formula & space group & case & theory & remark & result \\
\hline
an isolated pair of neutral H and Ne atoms & - & lowest electronic state found, the interaction energy over the bare nuclei's repulsion & scalar-relativistic r²SCAN & not checked against measurements & Coulomb screening function at an internuclear distance of 2 Å 0.00164; Coulomb screening function at an internuclear distance of 2.2 Å 0.000777; Coulomb screening function at an internuclear distance of 2.4 Å 0.000307 \\
the reaction SiH4* + F* → SiH3* + HF* on Si-terminated tetragonal MoSi2(112) & - & - & harmonic transition-state theory on rev-vdW-DF2 & this method missed its lab check on barriers & log10(kf/s⁻¹) at 200 °C, per site at unit coverages -8.2; log10(kf/s⁻¹) at 300 °C, per site at unit coverages -4.8; log10(kf/s⁻¹) at 400 °C, per site at unit coverages -2.4; log10 of the reverse rate constant in s⁻¹ at 300 °C, per site at unit coverages 3.2 \\
Ta2N & P-31m & vacancy-assisted silver migration, substitutional on the Ta site, paired with V_Ta & optB86b-vdW on r²SCAN geometries & the same calculation in r2SCAN missed its lab check & diffusion activation energy at constant vacancy concentration 3.52 eV \\
O-deficient site (V_O) with 2 H added, close to the a-HfO2/a-In2O3 interface & - & z = 2.4 Å into amorphous In2O3, with z = 0 at interface 1 & DFT-r2SCAN & one site in one model; shallow levels aren't counted; the passivant doesn't stay bonded at the defect; a nearby site is lower; a lower state of another sort isn't counted & lowest-formation-energy charge state across the whole amorphous In2O3 band gap 4 e \\
amorphous indium gallium zinc oxide with an atomic ratio of In:Ga:Zn = 2:1:1 & - & Zn atom (bonded to 4 O at 1.92 to 2.13 Å), defect-free, melt-quenched sample 3 & DFT-r2SCAN & such values missed their lab check; a learned potential made the glass & C_Q (e²qQ/h) of ⁶⁷Zn 20.5 MHz; quadrupole asymmetry parameter η 0.14 \\
gas-phase negative ion formation via e⁻ + SeO2(OH) → SeO(OH) + O⁻ & - & - & CCSD(T)//ωB97X-D3(BJ) & not checked against measurements & thermochemical onset at 0 K 1.18 eV \\
Sr3Ge2N2 & P21/m & geometry optimized at the r²SCAN level, axis convention b < a < c & LAK + Boltzmann transport with a constant mean free path & not checked against measurements & orbital magnetoresistance with the field perpendicular to the current (three-axis average, field × mean free path = 100 T nm) 1.3 %; orbital magnetoresistance with the field perpendicular to the current (three-axis average, field × mean free path = 1000 T nm) 70 %; three-axis-averaged longitudinal orbital magnetoresistance at Bλ = 100 T·nm 1.1 %; three-axis-averaged longitudinal orbital magnetoresistance at Bλ = 1000 T·nm 58 % \\
NbSi2 & P6222 & off-center B on Nb's site & DFT-PBEsol & not checked against measurements & E_f − E_f,min for B sites, Nb-rich limit bounded by zero native defect formation energy 5.67 eV; E_f − E_f,min for B sites, Si-rich limit bounded by zero native defect formation energy 0.70 eV; E_f − E_f,min for B sites at mid-range chemical potentials 2.88 eV \\
gas-phase dissociation Ti(SiMe3)Cl3⁺ (rearranged) → TiCl3 + SiMe3⁺ & - & - & ωB97M-V//ωB97X-D3(BJ) & not checked against measurements & dissociation energy at 0 K 1.20 eV \\
amorphous In-Ga oxide (In:Ga = 1:5) & - & O atom (bonded to 1 In and 2 Ga; 2.62 Å from the defect) at an O vacancy holding two H (charge +2; as one H on metal and a hydroxyl; the missing O was bonded to 1 In and 3 Ga; nearest metals Ga at 1.9 Å, Ga at 2.2 Å, Ga at 2.3 Å, In at 2.5 Å and Ga at 3.6 Å) & DFT-r2SCAN & such values missed their lab check; a learned potential made the glass & ¹⁷O quadrupolar coupling constant C_Q 5.80 MHz; quadrupole asymmetry parameter η 0.21 \\
chlorine-passivated Ge(111) surface with one Cl per outermost Ge atom & - & - & r²SCAN ΔSCF on r²SCAN+rVV10 geometries & a 3p hole stands in for the 3d one & Ge 3d5/2 core ionization energy at an interior site around 6 Å deep (from the vacuum level, calibrated to one experimental peak) 35.44 eV \\
reaction TiF4(py)(g) + e⁻ → TiF3(py)(g) + F⁻(g) & - & py: pyridine & B2GP-PLYP-D3(BJ)//ωB97X-D3(BJ) & not checked against measurements & thermochemical onset at 0 K 1.99 eV \\